Simulation summary

Within HSE06 on r2SCAN+rVV10 geometries, wz-Al$_{0.67}$Sc$_{0.33}$N with a cation-site La concentration of 4.17% (no applied stress, one quasirandom Al$_{30}$Sc$_{16}$La$_{2}$N$_{48}$ supercell, single-domain homogeneous reversal by way of the h-BN-type structure) is found to have a computed band gap (at the transition state) of 2.48 eV.